DFT results

r²SCAN gives B3 beryllium telluride (strained +3.38% in shear between [110] and [001]) a mean distance to the nearest neighbour of 2.431 Å, a shortest distance from Te to its first shell of neighbours of 2.431 Å and a longest distance from Te to its first shell of neighbours of 2.475 Å.

r²SCAN predicts that HfCuAl (space group Immm) (on the lattice of HfCuZn) has a mean distance to the nearest neighbour of 2.583 Å and a mean distance from the Al site to its 11 nearest neighbours of 2.790 Å.

r²SCAN gives orthorhombic Cu1 Hg7 (space group Fmmm) (remark: doubtful: two programs disagree under PBEsol) a mean distance to the nearest neighbour of 2.838 Å and a lattice constant a of 5.672 Å.

r²SCAN predicts that In2Al3P3Sb2 (space group R3m) (on the lattice of Ga2Al3P3Sb2) has a mean distance to the nearest neighbour of 2.424 Å and a mean distance from the In site to its 4 nearest neighbours of 2.579 Å.

r²SCAN predicts that monoclinic Mo1 Zr4 (space group C2/m) (cell parameters taken from Ta<sub>4</sub>Mo) has a mean distance to the nearest neighbour of 2.713 Å and a mean distance from the Zr site to its 14 nearest neighbours of 3.034 Å.

r²SCAN gives KLi2As (space group R3m) (on the lattice of KLi2P) a mean distance to the nearest neighbour of 2.638 Å and a mean distance from the As site to its 6 nearest neighbours of 2.528 Å.

r²SCAN predicts that trigonal Al2 Ga2 P1 Sb3 (space group P3m1) (cell parameters taken from Ga<sub>2</sub>Al<sub>2</sub>PAs<sub>3</sub>) has a mean distance to the nearest neighbour of 2.402 Å and a mean distance from the Sb site to its 4 nearest neighbours of 2.477 Å.

r²SCAN predicts that PbGe3 (space group P-4m2) (on the lattice of SnGe3) has a mean distance to the nearest neighbour of 2.518 Å and a mean distance from the Pb site to its 4 nearest neighbours of 2.650 Å.